DFT results

crystal & space group & system & method & remark & result \\
\hline
Fe4Co2SnSi & P-4m2 & - & DFT (r2SCAN) & - & unit cell dimension a 4.063 Å; lattice constant c 5.858 Å \\
CaGa₄O₇ & C2/c & - & hybrid DFT (HSE06) & - & unit cell dimension a 13.14 Å; length of lattice vector b 9.140 Å; lattice constant c 5.624 Å \\
BaLa₂O₂ & I4/mmm & (1 0 1) surface, 4.1 Å film & DFT (r2SCAN) & - & ionization potential (IP) 2.2 eV \\
Mg₅Pd₄Sn & P4/mmm & - & DFT-PBEsol & - & ΔEf -0.6 eV atom⁻¹ \\
IrRh5Sn8 & P-1 & - & SevenNet-0 (machine-learned potential) & - & compression modulus 119 GPa \\
Re₃S₄SnTe₄ & R3m & - & DFT (LDA) & - & electronic DOS in a window of about ±0.4 eV centered on the Fermi energy 0.424 states/eV per atom \\
Ca2Cu3 & P-3m1 & (11-20) surface, 8.2 Å film & vdW-DF-cx & - & work function Φ 2.7 eV \\
Mg6In8Ga & R-3 & neutral In interstitial, 30-atom cell, from the pure elements & hybrid DFT (HSE06) & doubtful: it includes the strain energy of another functional's geometry & formation enthalpy 0.5 eV \\
AlGaScZn & Pmmm & neutral Al antisite on the Sc site (Al_Sc), 32-atom cell & DFT (r2SCAN) & - & average nearest-neighbor outward relaxation at the defect site -0.039 Å; greatest distance moved by any host atom 0.056 Å \\
Ni₂S₂SeSn & C2/m & - & DFT-PBEsol & - & ΔEf -0.4 eV atom⁻¹ \\
Cu₂Pd₅Sb & Fmmm & Bi at the Sb position (Bi_Sb), 1 in 4 & DFT (LDA) & - & electronic DOS in a window of about ±0.4 eV centered on the Fermi energy 0.534 states/eV per atom \\
AgCo & P3m1 & (112̄0) surface, 8.1 Å film & DFT (r2SCAN) & - & electronic DOS in a window of about ±0.2 eV centered on the Fermi energy 0.523 states/eV per atom; DOS spin polarization near EF -47.25 %; maximum atom-resolved spin moment 2.137 μ_B \\